Computed values

Compound	Space group	System	Theory	Remark	Calculated bandgap [eV]
tetragonal Fr2AsOCl4F	I4mm	-0.8% uniaxial strain along [001]	MN15-L	-	2.48
cubic SnIrHfLi	F-43m	-	DFT-HSE06	-	2.34
trigonal ordered GaTe0.75Se0.25	P3m1	at 6 GPa	DFT (LDA)	-	0.00
monoclinic InSb3STe5	Pm	on the lattice of BiSb3STe5	rVV10	doubtful: the gap is so narrow that the bands may be crossed or inverted	0.06
orthorhombic AlGa2BP4	Amm2	-4.5% uniaxial strain along [010]	DFT-r2SCAN	-	0.89
Rh3PdGa2	P2/m	-	DFT-HSE06	-	0.00
CdZn2As2	R-3m	-	DFT-HSE06	-	0.00
cubic Ni7Fe	Fm-3m	-	r2SCAN+rVV10	-	0.00
monoclinic Ga2Ag2S3Te	C2	-	DFT-HSE06	-	1.90
Cs2SrMg2S4	C2/m	-	revTPSS	-	2.98
tetragonal SnSi2Ge3	I-4m2	+1% uniaxial strain along [001]	DFT (LDA)	-	0.18
MgCd2ZnTe4	Pmm2	-	WC	-	1.27
thortveitite (scandium pyrosilicate)	C2/m	-	DD-RSH-CAM	-	8.84
tetragonal Ni5SiP	P4/mmm	-	HSEsol	-	0.00
tetragonal GaRh2Ti	I4/mmm	-	DFT-HSE06	-	0.00
Y3Hg2Ga	P4/mmm	-	HSE12s	-	0.00